Calculated properties

When double perovskite AlCa2O6Ta is calculated with r²SCAN, the mean net atomic charge of Ca from Bader analysis is 1.60 e, the mean net atomic charge of Al from Bader analysis is 2.60 e, the mean net atomic charge of Ta from Bader analysis is 2.98 e and the mean net atomic charge of O from Bader analysis is -1.46 e.
When C4H4Br2O4 (space group P2_1/c) is calculated with r²SCAN+rVV10 shifted to the HSE06 gap, the direct absorption onset at α = 1 μm⁻¹ is 5.26 eV, the calculated absorption onset relative to the band gap is 0.29 eV, the direct absorption onset at α = 10 μm⁻¹ is 5.52 eV, the optical absorption coefficient for vertical transitions at a wavelength of 589 nm is 0.00 per μm and the maximum theoretical PV efficiency for a 0.5-micrometer-thick absorber (direct absorption only) is 0.0 %.
When Ba2PtSi (space group R3m) is calculated with r²SCAN+rVV10, the elastic modulus c11 is 51.2 GPa, the elastic modulus c12 is 20.7 GPa, the elastic modulus c13 is 2.7 GPa, the elastic modulus c33 is 29.1 GPa, the elastic modulus c44 is 1.2 GPa and the elastic modulus c14 is 0.7 GPa.
We ran r²SCAN on AuCd3 (space group P6_3cm) and found that its E_form is -0.2 eV atom⁻¹.
When BaCa2MgNi (space group P4/mmm) is calculated with r²SCAN, the CIELAB lightness is 78, the CIELAB red-green coordinate a* is 1, the yellowness (b*) is 4 and the C* is 4.
When Hf3ScZr6 (space group C2/m) is calculated with r²SCAN, the ρ × λ (worst axis) is 39.1 ×10⁻¹⁶ Ω m².
We ran r²SCAN on LaHTe (space group P-6m2) and found that its La 5d orbital occupancy per atom is 2.0, its La 4f orbital occupancy per atom is 0.2, its normalized first moment of the occupied La 4f projected density of states about the VBM is -0.92 eV, its H 1s orbital occupancy per atom is 1.2, its normalized first moment of the occupied H 1s projected density of states about the VBM is -2.08 eV and its Te 5s orbital occupancy per atom is 1.7.
We ran r²SCAN+U on CrGaO6Ta (space group P4_2nm) and found that its mean net atomic charge of Ga from Bader analysis is 2.05 e, its mean net atomic charge of Cr from Bader analysis is 2.13 e, its mean net atomic charge of Ta from Bader analysis is 3.06 e and its mean net atomic charge of O from Bader analysis is -1.21 e.
We ran r²SCAN+rVV10 on Ba3Ir (space group P6_3/mcm) and found that its net spin moment is 0.1 Bohr magnetons per atom.
We ran r²SCAN on Ge2La3Pd4 (space group C2/m) and found that its mean net atomic charge of La from Bader analysis is 1.60 e, its mean net atomic charge of Pd from Bader analysis is -0.91 e and its mean net atomic charge of Ge from Bader analysis is -0.59 e.
We ran r²SCAN + spin-orbit coupling on Ag2CdSnTe3S (space group Cm) and found that its r²SCAN energy gap with spin-orbit interaction is 0.17 eV.
We ran r²SCAN+rVV10 on Ba2LaMnSe5 (space group Cmc2_1) and found that its electron effective mass m_e* along the b direction is 3.4 m_0, its electron effective mass m_e* along the c direction is 4.5 m_0 and its m_e* along a is 5.4 m_0.